Simulation summary

Ca7 Cr2 Mn6 O23 Sr1 (P1) by r2SCAN+U => energy above hull 55 meV/atom, density 4.56 g/cm³
Cl2 Cu3 O6 Te2 (C2/m) by r2SCAN+rVV10 => magnetic moment 0.0 μB per atom
C26H34I2N6Ni (P-1) by r2SCAN meta-GGA => r2SCAN gap without the coupling 2.05 eV
NbI5 (P-1) by r2SCAN+rVV10 => formation energy -0.5 eV per atom; vs experiment: NbI5 (phase not stated): formation enthalpy -270 kJ/mol (298 K)
K2 O6 Pb1 Te1 (R3) by r2SCAN + spin-orbit coupling => valence spin splitting 11 meV, conduction spin splitting 0.00 meV
Bi2 Cr1 Y6 (P-62m) by r2SCAN+rVV10 => resistivity times mean free path along worst axis 75.9 ×10⁻¹⁶ Ω m², spin polarisation of current 48 %
Ba1 Sn6 Sr1 (R-3m) by r2SCAN meta-GGA => nearest neighbours (Sn–Sn) 3.00 Å, nearest neighbours (Sr–Sn) 3.47 Å, nearest neighbours (Ba–Sn) 3.61 Å
As2 Pd5 Sr1 (Immm) by r2SCAN meta-GGA => calculated band gap 0.0 eV